Simulation summary

| crystal | symmetry | functional | AFQMC correction to E_coh [eV per atom] |
|---|---|---|---|
| CuGaAlPN4 | I-4 | AFQMC on cohesion (against r²SCAN) | 0.02 |